{"formula": "Sc4ZrAg5", "sg": "P4/mmm", "case": "(110) surface, 9.5 Å film", "xc": "HSE06", "WF [eV]": 3.66}
{"formula": "indium scandium nitride (InScN2)", "sg": "Pmc2_1, no. 26", "case": "neutral In-on-Sc antisite, supercell size: 32 atoms", "xc": "r2SCAN", "mean outward NN displacement Δr around the defect [angstrom]": 0.055, "maximum host-atom displacement Δr_max [angstrom]": 0.091}
{"formula": "titanium niobium germanide (Ti3Nb3Ge4)", "sg": "C2, no. 5", "case": "Si incorporated on the Ge sublattice (site 1 of 3), substitution level 1/12", "xc": "r2SCAN+SOC", "density of states within about 0.4 eV of the Fermi energy [states/eV per atom]": 0.403}
{"formula": "zinc-blende GaAs", "sg": "F-43m", "xc": "HSE06", "calculated widest DOS gap near the Fermi level E_F [eV]": 1.361, "calculated energy gap between occupied and unoccupied states [eV]": 1.361, "measured": "band gap = 1.43 eV (bulk)"}